Computed values

Crystal, System, Functional, Remark, Result
first transition state in the aqueous cleavage of the W-O bond of WO2(OH)-OWO2OH (a cluster model of WO3) by H2O2 (keeping its O-O bond), "3 further explicit waters, etchant at 1 mol/L, a path on which the metal first binds the new group; at this point: W-O forms", B3LYP-D4/C-PCM, -, W–O_LG distance (LG: leaving group) 2.002 Å; modulus of the imaginary frequency ω_i 74 cm⁻¹; length of the forming W–O bond 3.296 Å; angle between the forming bond and the leaving-group bond 68 deg
first intermediate in the aqueous cleavage of the W-O bond of WO2(OH)-OWO2OH (a cluster model of WO3) by NH2OH (by its O), "3 further explicit waters, etchant at 1 mol/L, a path on which the metal first binds the new group; at this point: with the bond whole and a new group other than water on the metal", B3LYP-D4/C-PCM, -, W–O_LG distance (LG: leaving group) 1.966 Å
gaseous WOF4, -, PBE0-D3(BJ), -, W-O bond length (central atom to ligand) 1.666 Å; W-F bond length (central atom to ligand) 1.843 Å; intrinsic atomic orbital charge on the central W 2.30 e; Bader charge of the central W atom 3.28 e
gaseous WO2(NH2)2, name: diamidodioxotungsten, ωB97X-D3(BJ), -, r(W-O) (center to ligand) 1.707 Å; r(W-N) (center to ligand) 1.948 Å; N–W–N valence angle 112 deg; angle N-W-O 108 deg; O–W–O valence angle 114 deg
gaseous WO, -, PBE0-D3(BJ), spin-orbit coupling is treated only roughly; a ground state's spin is unsure, W-O bond length (central atom to ligand) 1.643 Å; intrinsic atomic orbital charge on the central W 0.40 e; Bader charge of the central W atom 0.81 e
gas-phase reaction WF6 + Si(OH)(CH3)(OSiH3)2 → W(OSi(CH3)(OSiH3)2)F5 + HF, second reactant: a molecular model of a silanol beside a methyl; surface modeled: a low-k organosilicate, ωB97X-D3(BJ), -, W-O bond length in the first product (bond formed by the reaction) 1.82 Å; MBO(W–O) for the new bond in the first product 1.29; Hirshfeld atomic charge of tungsten in product 1 0.96 e; interatomic distance R(H-F) of the newly created bond in the second product 0.93 Å; H–F Mayer bond order in the second product (new bond) 0.97
second intermediate in the aqueous cleavage of the W-O bond of WO2(OH)-OWO2OH (a cluster model of WO3) by acetic acid, "3 further explicit waters, etchant at 1 mol/L, a path on which the metal first binds the new group; at this point: with the bond whole and a new group other than water on the metal", B3LYP-D4/C-PCM, -, W–O_LG distance (LG: leaving group) 2.253 Å